First-principles data

Q: What does r2SCAN+rVV10 give for a bilayer of GaSe-type GaInS2 (S-Ga-In-S from the bottom) on SnS2 with its upper layer shifted 5/6 of the cell's long diagonal from AbC CaaC stacking (bottom-to-top lettering, capital letters mark anions, one common strained lattice for all layers, AbC AbbA registry at 1/3) (remark: not checked against measurements)?
A: The energy relative to AbC AbbA stacking is 46.29 meV per unit cell, the interlayer gap Δz between the interfacial atomic planes is 3.500 angstrom and the dipole potential step (upper vacuum relative to lower vacuum) is -412.0 mV.

Task: estimate the HSE06-D3(BJ) on r2SCAN+rVV10 geometries result for a bilayer of GaSe-type GaInS2 (S-Ga-In-S from the bottom) on SnSe2 in AbC CaaC stacking (sites labeled bottom to top, uppercase for anions and lowercase for cations, strained to the same lattice parameter) (remark: not checked against measurements; sensitive to the layer spacing, which this method didn't relax).
Answer: energy relative to AbC AbbA stacking 115.16 meV per unit cell

Task: estimate the r2SCAN+rVV10 result for a parallel bilayer of GaSe-type AlSe on HfSe2 with its upper layer shifted 5/12 of the cell's long diagonal from AbC CaaC stacking (bottom-to-top lettering, capital letters mark anions, one common strained lattice for all layers, AbC AbbA registry at 1/3) (remark: not checked against measurements).
Answer: energy relative to AbC AbbA stacking 9.62 meV per unit cell, interlayer gap Δz between the interfacial atomic planes 3.288 angstrom and dipole potential step (upper vacuum relative to lower vacuum) 87.1 mV

Task: estimate the r2SCAN+rVV10 result for a parallel bilayer of GaSe-type InS on ZrSe2 midway between AbC AbbA and AbC BccB stacking (sites labeled bottom to top, uppercase for anions and lowercase for cations, strained to the same lattice parameter) (remark: not checked against measurements).
Answer: energy relative to AbC AbbA stacking 22.37 meV per unit cell, interlayer gap Δz between the interfacial atomic planes 3.208 angstrom and dipole potential step (upper vacuum relative to lower vacuum) 3.0 mV